Calculated properties

r2SCAN on HSE06 geometries run on hexagonal lanthanum sesquioxide (space group P-3m1, #164), Ni_La, charge +1, spin 2, about Cs symmetry, nucleus: La with 7 O at 2.32 to 2.68 Å, 5.97 Å from the atom with the most spin (remark: hardly checked against measurements for such a metal; a lower, rearranged state exists; the isotropic part lacks core polarization) finished: isotropic hyperfine constant a_iso of ¹³⁹La = 1.16 MHz, b(¹³⁹La) (A∥ = a_iso + 2b) = 6.90 MHz